Simulation summary

C10H8CdClN3O2 (space group P-1) was studied in r²SCAN+rVV10, where its calculated smallest direct gap equals 3.20 eV.
Ag2CuAuF6 (space group P-1) was studied in hybrid DFT (HSE06), where its calculated smallest direct gap equals 2.62 eV and its bandgap calculated with spin–orbit coupling (SOC) equals 2.56 eV.
francium europium iodide (FrEuI3) (space group Cmcm, orthorhombic) was studied in hybrid DFT (HSE06), where its calculated smallest direct gap equals 3.17 eV and its bandgap calculated with spin–orbit coupling (SOC) equals 2.85 eV.
AgAsO3 (space group C2/c, monoclinic) was studied in DFT (r2SCAN), where its calculated smallest direct gap equals 1.25 eV.